Computed values

Formula & Space group & Method & Remark & Energy of mixing from MgCdTe2 and MgCdS2 in the Pm structure [meV/atom] \\
\hline
monoclinic Cd2Mg2TeS3 & Pm, No. 6 & HSE & doubtful: it includes the strain energy of another functional's geometry & -8.695 \\